First-principles data

When orthorhombic Mo2RuNi in Pmm2, No. 25 is calculated with DFT (LDA) (remark: doubtful: it includes the strain energy of another functional's geometry), the structural energy difference relative to the P4/mmm form is 46.33 meV atom⁻¹.
We ran SCAN on TaPt in P4/nmm (remark: doubtful: it includes the strain energy of another functional's geometry) and found that its structural energy difference relative to the P4/mmm form is 67.33 meV atom⁻¹.
We ran PET-OMat-S (machine-learned potential) on Mg3BN3 in P4/mmm (started as Pmmm) and found that its structural energy difference relative to the P4/mmm form is 0.00 meV atom⁻¹.
We ran DFT-HSE06 on cubic Ta3Ru in Pm-3n, No. 223 (remark: doubtful: it includes the strain energy of another functional's geometry) and found that its structural energy difference relative to the P4/mmm form is 47.71 meV atom⁻¹.
When SrTa2O6 in C2/m is calculated with PET-OMat-S (machine-learned potential), the structural energy difference relative to the P4/mmm form is 15.41 meV atom⁻¹.
We ran PBEsol+SOC on orthorhombic TaIr in Pnma, No. 62 (remark: doubtful: it includes the strain energy of another functional's geometry) and found that its structural energy difference relative to the P4/mmm form is 27.25 meV atom⁻¹.
When rhombohedral ordered Mg0.5Zn0.5O in R-3m, No. 166 is calculated with r2SCAN0 (remark: doubtful: it includes the strain energy of another functional's geometry), the structural energy difference relative to the P4/mmm form is 0.68 meV atom⁻¹.
We ran PET-OMat-S (machine-learned potential) on NiAu3 in I4/mmm and found that its structural energy difference relative to the P4/mmm form is 31.17 meV atom⁻¹.
We ran rSCAN on rhombohedral RhPt in R-3m, No. 166 (remark: doubtful) and found that its structural energy difference relative to the P4/mmm form is 9.13 meV atom⁻¹.
We ran RPA@r2SCAN on cubic Nb3Ru in Fm-3m, No. 225 and found that its structural energy difference relative to the P4/mmm form is 16.44 meV atom⁻¹.
We ran vdW-DF3-opt1 on RhNiAl2 in Pmma (remark: doubtful: it includes the strain energy of another functional's geometry) and found that its structural energy difference relative to the P4/mmm form is 2.12 meV atom⁻¹.
When Sr2SSe in R3m is calculated with DFT-PBEsol, the structural energy difference relative to the P4/mmm form is 75.38 meV atom⁻¹.
We ran WC on orthorhombic Nb3In in Cmcm, No. 63 (remark: doubtful: it includes the strain energy of another functional's geometry) and found that its structural energy difference relative to the P4/mmm form is 17.16 meV atom⁻¹.
We ran DFT (LDA) on orthorhombic Ni2CuAl in Pmmm, No. 47 (remark: doubtful: it includes the strain energy of another functional's geometry) and found that its structural energy difference relative to the P4/mmm form is 49.49 meV atom⁻¹.
When SrCaTe2 in R-3m is calculated with DFT-r2SCAN, the structural energy difference relative to the P4/mmm form is -14.91 meV atom⁻¹.
When rhombohedral ordered Ba0.5Sr0.5Te in R-3m, No. 166 is calculated with DFT-PBEsol, the structural energy difference relative to the P4/mmm form is -17.29 meV atom⁻¹.
We ran SCAN on hexagonal ScHfN2 in P63/mmc, No. 194 (remark: doubtful: it includes the strain energy of another functional's geometry) and found that its structural energy difference relative to the P4/mmm form is 85.88 meV atom⁻¹.